PET-MAD-S 1.6 (machine-learned potential) run on Al4As4GaSb [R3m] finished: incompressibility = 64 GPa
PET-MAD-S 1.6 (machine-learned potential) run on HfN5Ti2Zr2 [Immm] finished: incompressibility = 226 GPa
SevenNet-l3i5 (machine-learned potential) run on PbSi5Sn2 [Pm] finished: incompressibility = 53 GPa
PET-OMAD-S (machine-learned potential) run on Mg2Be4PN3 [Cm] finished: incompressibility = 130 GPa
LDA run on ScSbSeTe2 [R3m] finished: incompressibility = 40 GPa
PET-MAD-S 1.6 (machine-learned potential) run on HfSc3N4 [Pm-3m] finished: incompressibility = 223 GPa
PBEsol run on AlCuNiRh [Pmm2] finished: incompressibility = 195 GPa
PBE run on AlAs4B3 [P-43m] finished: incompressibility = 105 GPa
SevenNet-0 (machine-learned potential) run on Co2Ni [P-3m1] finished: incompressibility = 174 GPa
r2SCAN+D3(BJ) run on wurtzite GaN [P63mc] finished: incompressibility = 201 GPa; vs experimental value: bulk modulus = 210 GPa (hexagonal, Voigt average of measured single-crystal stiffnesses)
PBE run on CCa3Te [Pm-3m] (remark: doubtful) finished: incompressibility = 40 GPa
PET-MAD-S 1.6+D3(BJ) (machine-learned potential) run on BiSbTe3 [P2/m] finished: incompressibility = 28 GPa
EAM (force field) run on Ag [Fm-3m] finished: incompressibility = 104 GPa; vs experimental value: bulk modulus = 100.7 GPa (fcc)
PBE run on HfO3Zn [R3c] finished: incompressibility = 189 GPa
PET-MAD-S 1.6 (machine-learned potential) run on ordered Zr0.5Ti0.5Si [Pmn21] finished: incompressibility = 132 GPa
r2SCAN run on F3H6LaY2 [R-3m] finished: incompressibility = 67 GPa
r2SCAN run on TlGaTe2 [I4/mcm] finished: incompressibility = 25 GPa
PET-OMat-S (machine-learned potential) run on CuNiS8Zn2 [P-1] finished: incompressibility = 74 GPa
PBEsol run on Hf3ZrN4 [Pm-3m] finished: incompressibility = 282 GPa
PBEsol run on NiPd [P-6m2] finished: incompressibility = 206 GPa
SevenNet-l3i5 (machine-learned potential) run on Mg5ZnSi2O10 [C2/m] finished: incompressibility = 139 GPa
PET-OMat-S (machine-learned potential) run on Fe3Ge2RuZn2 [I4mm] finished: incompressibility = 127 GPa
PET-OMat-S (machine-learned potential) run on Cs3La2LuS6 [C2/m] finished: incompressibility = 38 GPa
PET-MAD-S 1.6 (machine-learned potential) run on As2GaIn3N2 [Pm] finished: incompressibility = 88 GPa
PET-MAD-S 1.6 (machine-learned potential) run on C5Hf5NZr [Cm] finished: incompressibility = 220 GPa
PBEsol run on TeSe3 [Im-3m] finished: incompressibility = 75 GPa
SevenNet-l3i5 (machine-learned potential) run on Mg3S2Se2Zn [P4/mmm] finished: incompressibility = 73 GPa
PBEsol run on GeO8SiSn2 [P2/m] finished: incompressibility = 225 GPa
MACE-MPA-0 (machine-learned potential) run on B2BaCu2O6 [I4/mcm] (remark: not the ground state) finished: incompressibility = 56 GPa
PET-OMat-S (machine-learned potential) run on C6NbTa3W2 [P-62m] finished: incompressibility = 306 GPa
GFN1-xTB (tight binding) run on Cu4I3Br [P-43m] finished: incompressibility = 53 GPa
PBEsol run on AcLa3 [Pm-3m] finished: incompressibility = 26 GPa